optPBE-vdW run on C20H8N2S4 (space group P2_1), at 1.5 GPa (remark: doubtful) finished: mh* (harmonic average over directions) = 6.668 m₀
TM run on In3Al2P3Sb2 (space group Imm2) finished: mh* (harmonic average over directions) = 0.198 m₀, median energy of optical transitions = 3.836 eV
MGGAC run on SeS (space group P1), at 3 GPa (remark: doubtful) finished: mh* (harmonic average over directions) = 0.480 m₀
LDA run on TiHfO4 (space group P-42_1m), +1% biaxial strain in the (001) plane finished: mh* (harmonic average over directions) = 2.649 m₀, strain energy per atom = 2.453 meV per atom, mean in-plane stress σ∥ (positive = tensile) = 3.815 GPa
rVV10 run on C17H10N5O8Te4 (space group P-1) finished: mh* (harmonic average over directions) = 0.981 m₀, polycrystalline shear modulus in the Voigt-Reuss-Hill approximation = 5.20 GPa, Hill Young's modulus EH = 14.05 GPa, νH = 0.351
TASK run on SnO (space group Pmn2_1), -1.5% biaxial strain in the (100) plane finished: mh* (harmonic average over directions) = 0.741 m₀
PBEsol run on HfAgBaKS4 (space group P-42c) finished: mh* (harmonic average over directions) = 1.532 m₀, median energy of optical transitions = 5.218 eV
GLLB-SC run on Hf3Br2Cl4 (space group P3m1), -2.25% biaxial strain in the (0001) plane finished: mh* (harmonic average over directions) = 0.593 m₀
r²SCAN+SOC run on SnI3F (space group Pnma), at 4.5 GPa finished: mh* (harmonic average over directions) = 0.469 m₀
r²SCAN+D3(BJ) run on ZnSn2Mg3O6 (space group P4mm), at 3 GPa finished: mh* (harmonic average over directions) = 1.728 m₀
PBEsol run on GaAl2PAs2 (space group Imm2) finished: mh* (harmonic average over directions) = 0.254 m₀
AK13 run on Sn5HfN8 (space group R-3m) (remark: doubtful) finished: mh* (harmonic average over directions) = 1.417 m₀